First-principles data

| Formula | Case | Theory | Remark | Solution energy (taking up bixbyite Dy2O3 and giving off monoclinic ZrO2) [eV per Dy] | Magnitude of the change on doping in the vacuum-level step [eV] |
|---|---|---|---|---|---|
| free-standing (101) slab of tetragonal (P42/nmc) ZrO2 with 6 cation layers | indexed on a 3.6 × 3.6 × 5.2 Å cell, bare, doped with 2 Dy for Zr and 1 O vacancy per 45 Å² cell, dopants in the middle layers | r²SCAN+rVV10 | not checked against measurements; the doped film is only metastable | -0.127 | 0.04 |